Si9 Sn1 in Cm, Va_Si^{0} (site 6 of 9), 30-atom supercell, Si-rich conditions
functional: DFT-LDA
remark: doubtful: it includes the strain energy of another functional's geometry
ΔEf: 3.4 eV

Ag1 Al5 Cu4 in C2/m, Va_Cu^{0} (11-fold site), 30-atom supercell, referenced to the pure elements
functional: DFT (PBE)
ΔEf: 0.8 eV

Ag3 In1 in P-3m1, In_Ag^{0} (next to 12 Ag), 36-atom supercell, Ag-rich conditions
functional: r2SCAN meta-GGA
ΔEf: -0.4 eV

H2 K1 N1 in P2_1/m, Va_H^{0}, 32-atom supercell, referenced to the pure elements
functional: PET-OMat-S (machine-learned potential)
ΔEf: 2.5 eV

F1 La1 Mg2 Te3 in P-6m2, Va_La^{0}, +1.6% biaxial strain in the (0001) plane of the ordered structure, 28-atom supercell, referenced to the pure elements
functional: DFT (PBEsol)
remark: doubtful
ΔEf: 7.0 eV

InAlBN3 in Cm, neutral In-on-Al antisite (site 1 of 2), 36-atom cell, from the pure elements
functional: PET-OMat-S (machine-learned potential)
ΔEf: 3.8 eV

Al1 Cu2 In1 O4 in P-3m1, Va_Cu^{0}, 32-atom supercell, referenced to the pure elements
functional: TPSS
remark: doubtful: it includes the strain energy of another functional's geometry
ΔEf: 1.1 eV

Hf3 S5 Se1 in P3m1, Va_Se^{0}, 36-atom supercell, referenced to the pure elements
functional: r2SCAN+D3(BJ)
ΔEf: 4.1 eV

Ca1 O8 Ta2 Zr1 in C2, Va_Ta^{0} (site 2 of 2), 24-atom supercell, referenced to the pure elements
functional: DFT (PBEsol)
remark: doubtful
ΔEf: 16.6 eV

L21 MnNi2In, Va_Ni^{0}, 32-atom supercell, referenced to the pure elements
functional: r2SCAN meta-GGA
remark: doubtful: it includes the strain energy of another functional's geometry
ΔEf: 0.3 eV

C2 Si1 Ti1 in P3m1, C_Si^{0}, 36-atom supercell, referenced to the pure elements
functional: DFT (PBEsol)
ΔEf: 4.6 eV

Ge1 N8 Si2 Sn3 in Pm, Va_N^{0} (site 4 of 8), 28-atom supercell, referenced to the pure elements
functional: r2SCAN meta-GGA
remark: doubtful: it includes the strain energy of another functional's geometry
ΔEf: 2.1 eV

CdZn11 in Pmm2, neutral O interstitial, 24-atom cell, Zn-rich
functional: MACE-MPA-0 (machine-learned potential)
ΔEf: -2.1 eV

O6 Sr2 Ta1 Ti1 in P4/mmm, Va_Sr^{0}, 30-atom supercell, referenced to the pure elements
functional: DFT (PBE)
ΔEf: 2.6 eV

C1 Ge1 Pb1 Si1 in R3m, Va_C^{0}, 28-atom supercell, referenced to the pure elements
functional: SevenNet-0 (machine-learned potential)
ΔEf: -1.9 eV

Ge1 O6 Sn1 Zn2 in R3, Sn_Ge^{0}, 40-atom supercell, referenced to the pure elements
functional: PBE+D3
remark: doubtful: it includes the strain energy of another functional's geometry
ΔEf: -0.1 eV